{"formula": "(101) face of alpha-cristobalite SiO2 with 2.4 O-bound trimethylsilyl groups and 2.4 OH groups per square nanometre", "case": "Cl atom (bonded to Sn; Cl-Sn 2.33 Å; one of 3 alike) of intact adsorbed SnCl4, coverage 0.61 per nm²", "xc": "PBEsol ΔSCF on r2SCAN+rVV10 geometries", "remark": "its lab check passed, but had no case like this; one of several forms of this termination", "EB(Cl 2p3/2) (adsorbate-free surface E_vac = 0, calibrated to one experimental line) [eV]": 204.40}
{"formula": "bare, unpassivated (-111) surface of the monoclinic polymorph of HfO2", "case": "Cl atom (in Cl3Ti; bonded to Ti, and to Hf of the surface) of the adsorbed product of the step TiCl3* → TiCl2* + Cl* (earlier: TiCl4 dissociates at its bond to Cl), coverage 0.76 per nm²", "xc": "HSE06 ΔSCF on r2SCAN+rVV10 geometries", "remark": "its lab check passed, but had no case like this; the product may have lower forms", "EB(Cl 2p3/2) (adsorbate-free surface E_vac = 0, calibrated to one experimental line) [eV]": 204.66}
{"formula": "Cl/Si0.5Ge0.5(100)-(2×1) with two Cl per dimer, one on each atom", "case": "surface Cl atom (bonded to Hf of the adsorbate; level with the adsorbate-free surface's top heavy atom) beside reacted Hf(NMe2)4 (turned into C8H24ClHfN4 (with Cl from the slab, on Si)), coverage 0.82 per nm²", "xc": "r2SCAN ΔSCF on r2SCAN+rVV10 geometries", "remark": "its lab check passed, but had no case like this; one random arrangement of the alloy; other products may be lower", "EB(Cl 2p3/2) (adsorbate-free surface E_vac = 0, calibrated to one experimental line) [eV]": 203.45}
{"formula": "adsorbate-free Pd (111) facet", "case": "Cl atom (in Cl3Ti; bonded to Ti, and to Pd of the surface; one of 3 alike) of the adsorbed product of the step TiCl4 → TiCl3* + Cl*, coverage 0.95 per nm²", "xc": "r2SCAN ΔSCF on r2SCAN+rVV10 geometries", "remark": "its lab check passed, but had no case like this; the product may have lower forms", "Cl 2p3/2 binding energy (referenced to the Fermi level, calibrated to one measured line) [eV]": 198.13}
{"formula": "bare Ge(100) slab with p(2×2) dimer buckling", "case": "Cl atom (bonded to Ta; Cl-Ta 2.33 Å; one of 3 alike) of intact adsorbed TaCl5, coverage 0.78 per nm²", "xc": "r2SCAN ΔSCF on r2SCAN+rVV10 geometries", "remark": "its lab check passed, but had no case like this; less sure, as electrons probably drifted into a level that the hole pulls down", "EB(Cl 2p3/2) (adsorbate-free surface E_vac = 0, calibrated to one experimental line) [eV]": 203.78}
{"formula": "pristine GaAs(110)", "case": "Cl atom (bonded to Ga of the surface) of reacted SiHCl3 (split into Cl2HSi (on As) and Cl (on Ga)), coverage 0.74 per nm²", "xc": "r2SCAN ΔSCF on r2SCAN+rVV10 geometries", "remark": "its lab check passed, but had no case like this; other products may be lower", "EB(Cl 2p3/2) (adsorbate-free surface E_vac = 0, calibrated to one experimental line) [eV]": 202.87}
{"formula": "pristine TiN(100)", "case": "Cl atom (in BCl2; bonded to B, and to Ti of the surface; one of 2 alike) of the adsorbed product of the step BCl3 → BCl2* + Cl*, coverage 0.86 per nm²", "xc": "RPBE ΔSCF on r2SCAN+rVV10 geometries", "remark": "its lab check passed, but had no case like this; the product may have lower forms", "Cl 2p3/2 binding energy (referenced to the Fermi level, calibrated to one measured line) [eV]": 199.69}
{"formula": "bare (10-10) β-Si3N4", "case": "Cl atom (bonded to Si of the surface; one of 2 alike) of reacted ZrCl4 (split into Cl2Zr (on N and Si) and 2 × Cl (on Si)), coverage 0.76 per nm²", "xc": "HSE06 ΔSCF on r2SCAN+rVV10 geometries", "remark": "its lab check passed, but had no case like this; other products may be lower", "EB(Cl 2p3/2) (adsorbate-free surface E_vac = 0, calibrated to one experimental line) [eV]": 205.31}
{"formula": "pristine anatase TiO2(101)", "case": "Cl atom (bonded to Ti of the surface) of reacted SiCl4 (split into Cl3Si (on O and Ti) and Cl (on Ti)), coverage 0.86 per nm²", "xc": "r2SCAN ΔSCF on r2SCAN+rVV10 geometries", "remark": "its lab check passed, but had no case like this; other products may be lower", "EB(Cl 2p3/2) (adsorbate-free surface E_vac = 0, calibrated to one experimental line) [eV]": 203.16}
{"formula": "bare Ta(110)", "case": "Cl atom (bonded to 3 Ta of the surface; one of 2 alike) of the adsorbed product of the step SiH2Cl* → SiH2* + Cl* (earlier: SiH2Cl2 dissociates at its bond to Cl), coverage 0.81 per nm²", "xc": "RPBE ΔSCF on r2SCAN+rVV10 geometries", "remark": "its lab check passed, but had no case like this; the product may have lower forms", "Cl 2p3/2 binding energy (referenced to the Fermi level, calibrated to one measured line) [eV]": 199.73}
{"formula": "AlN(10-10), with one NH2 on each top Al and one H on each top N", "case": "Cl atom (bonded to B) of intact adsorbed BCl3, coverage 1.08 per nm²", "xc": "HSE06 ΔSCF on r2SCAN+rVV10 geometries", "remark": "its lab check passed, but had no case like this", "EB(Cl 2p3/2) (adsorbate-free surface E_vac = 0, calibrated to one experimental line) [eV]": 203.25}
{"formula": "pristine bixbyite-type In2O3(111)", "case": "Cl atom (in Cl3Zr; bonded to Zr) of reacted ZrCl4 (split into Cl3Zr (on In and O) and Cl (on In)), coverage 0.56 per nm²", "xc": "r2SCAN ΔSCF on r2SCAN+rVV10 geometries", "remark": "its lab check passed, but had no case like this; other products may be lower", "EB(Cl 2p3/2) (adsorbate-free surface E_vac = 0, calibrated to one experimental line) [eV]": 203.64}
{"formula": "adsorbate-free W (110) facet", "case": "Cl atom (bonded to Si, and to W of the surface) of intact adsorbed SiH2Cl2, coverage 0.88 per nm²", "xc": "PBEsol ΔSCF on r2SCAN+rVV10 geometries", "remark": "its lab check passed, but had no case like this; at best metastable, as a reacted form is lower", "Cl 2p3/2 binding energy (referenced to the Fermi level, calibrated to one measured line) [eV]": 198.95}
{"formula": "Ir(111), with a quarter layer of O in fcc hollows (2×2)", "case": "Cl atom (bonded to Si, and to Ir of the surface) of intact adsorbed SiH3Cl, coverage 0.98 per nm²", "xc": "PBEsol ΔSCF on r2SCAN+rVV10 geometries", "remark": "its lab check passed, but had no case like this; at best metastable, as a reacted form is lower", "Cl 2p3/2 binding energy (referenced to the Fermi level, calibrated to one measured line) [eV]": 199.61}
{"formula": "bare InP(110)", "case": "Cl atom (bonded to In of the surface) of reacted SiHCl3 (split into Cl2HSi (on P) and Cl (on In)), coverage 0.68 per nm²", "xc": "r2SCAN ΔSCF on r2SCAN+rVV10 geometries", "remark": "its lab check passed, but had no case like this; other products may be lower", "EB(Cl 2p3/2) (adsorbate-free surface E_vac = 0, calibrated to one experimental line) [eV]": 202.61}
{"formula": "clean CoSi2(111) with the surface stacking sequence Si/Co/Si", "case": "Cl atom (bonded to Ga) of intact adsorbed GaCl3, coverage 0.91 per nm²", "xc": "r2SCAN ΔSCF on r2SCAN+rVV10 geometries", "remark": "its lab check passed, but had no case like this; partly dissociated, with a bond stretched by over 18%; at best metastable, as a reacted form is lower", "Cl 2p3/2 binding energy (referenced to the Fermi level, calibrated to one measured line) [eV]": 198.45}
{"formula": "bare (010) β-Ga2O3", "case": "Cl atom (in BCl2; bonded to B, and to Ga of the surface) of reacted BCl3 (split into BCl2 (on Ga and O) and Cl (on Ga)), coverage 0.73 per nm²", "xc": "r2SCAN ΔSCF on r2SCAN+rVV10 geometries", "remark": "its lab check passed, but had no case like this; the surface is metastable, as it has a lower form; other products may be lower", "EB(Cl 2p3/2) (adsorbate-free surface E_vac = 0, calibrated to one experimental line) [eV]": 205.78}
{"formula": "bare α-Al2O3(0001)", "case": "Cl atom (in Cl2OW; bonded to W, and to Al of the surface) of reacted WOCl4 (split into Cl2OW (on Al and O) and 2 × Cl (on Al)), coverage 0.73 per nm²", "xc": "PBEsol ΔSCF on r2SCAN+rVV10 geometries", "remark": "its lab check passed, but had no case like this; other products may be lower", "EB(Cl 2p3/2) (adsorbate-free surface E_vac = 0, calibrated to one experimental line) [eV]": 204.99}
{"formula": "pristine GaN(10-10)", "case": "Cl atom (in Cl4Si2; bonded to Si, and to Ga of the surface; one of 2 alike) of reacted Si2Cl6 (split into Cl4Si2 (on Ga and N) and 2 × Cl (on Ga)), coverage 1.01 per nm²", "xc": "r2SCAN ΔSCF on r2SCAN+rVV10 geometries", "remark": "its lab check passed, but had no case like this; other products may be lower", "EB(Cl 2p3/2) (adsorbate-free surface E_vac = 0, calibrated to one experimental line) [eV]": 205.29}
{"formula": "1L MoS2 covered by amorphous HfO2", "case": "added Cl atom (bonded to 3 Mo at 2.45 to 2.46 Å; 1.5 Å into the monolayer MoS2 from the interface) at Cl on S's site with added H (charge +2; 0.6 Å into the monolayer MoS2 from the interface) in a stack", "xc": "r2SCAN ΔSCF on HSE06+D3(BJ) geometries", "remark": "atoms' shifts narrowly missed their lab check; one small model of the interface", "Cl 2p3/2 core binding energy relative to EV of monolayer MoS2, with one-line calibration to experiment [eV]": 199.53}